First-principles data

Ti2Pd2Au2InAl (P-4m2), neutral Al-on-Pd antisite, 32-atom cell, from the pure elements by BEEF-vdW (remark: doubtful: it includes the strain energy of another functional's geometry) → defect formation enthalpy ΔH$_f$ 1.25 eV
trigonal In$_3$Al$_3$P$_4$As$_2$ (#156), neutral P monovacancy (site 3 of 4), 36-atom supercell, referenced to the pure elements by PBEsol → defect formation enthalpy ΔH$_f$ 3.37 eV
TaNb2Mo5 (I4/mmm), neutral Mo-on-Nb antisite, 32-atom cell, from the pure elements by PBEsol → defect formation enthalpy ΔH$_f$ 0.15 eV
trigonal Nb$_3$WAl$_2$C$_2$ (#156), neutral native W interstitial, 32-atom supercell, referenced to the pure elements by HSE06 (remark: doubtful: it includes the strain energy of another functional's geometry) → defect formation enthalpy ΔH$_f$ 3.45 eV
Cd3Hg3S4Se2 (P3m1), neutral Se vacancy (next to 4 Hg), 36-atom cell, from the pure elements by HSE06 (remark: doubtful: it includes the strain energy of another functional's geometry) → defect formation enthalpy ΔH$_f$ 1.89 eV
rhombohedral Mg$_2$CdZnTe$_4$ (#160), neutral Te-on-Cd antisite defect, 32-atom supercell, referenced to the pure elements by AM05 (remark: doubtful: it includes the strain energy of another functional's geometry) → defect formation enthalpy ΔH$_f$ 2.28 eV
tetragonal EuCd$_{11}$ (#141), neutral native Cd interstitial, 24-atom simulation cell, Cd-rich chemical potentials by PET-OMat-S (machine-learned potential) → defect formation enthalpy ΔH$_f$ 0.84 eV
rhombohedral HgMnF$_6$ (#148), neutral Hg monovacancy, 32-atom supercell, referenced to the pure elements by HSE06 (remark: doubtful: it includes the strain energy of another functional's geometry) → defect formation enthalpy ΔH$_f$ 7.96 eV